Computed values

When CoNiIr (P3m1) is calculated with r2SCAN, the total magnetic moment per atom is 1.09 μB per atom. When Mn₃NbIn₈ (P3m1, trigonal) (at 10 GPa) is calculated with MACE-MPA-0 (machine-learned potential), the mean atomic volume is 19.8 Å3/atom.